Computed values

[DFT-r2SCAN] TiZr2Te6, isolated sheet: work function = 5.02 eV
[DFT-HSE06] AgAuSc, (110)-oriented slab, approximately 7 Å thick: work function = 4.09 eV
[N12] (010)-oriented SnRh5 surface (Cmmm), 5.8 Å slab: work function = 4.58 eV
[DFT-HSE06] HfTiV2Se8, sheet (remark: doubtful): work function = 5.72 eV